DFT results

According to PBEsol, stannite Ag2CdSe4Sn (under biaxial strain of +4.5% in the (110) plane, other dimensions fixed) (remark: without LO-TO splitting) has a highest zone-center phonon of 199 cm-1.
At the SCAN level, I6KLaTl2 (R3) shows a computed band gap of 3.4 eV.
At the rMS-RPBEl level, AgAuO2 (Pmmm) shows a volume of 16 Å³/atom.
At the BEEF-vdW level, AgCsSe (P63/mmc) shows a computed band gap of 0.3 eV.